Calculated properties

When gaseous Si2H5 (name: disilanyl radical) is calculated with ωB97M-V//ωB97X-D3(BJ), the ΔE for cation relaxation from the neutral equilibrium structure is -0.69 eV and the anion energy change on optimisation from the neutral molecule's geometry is -0.62 eV.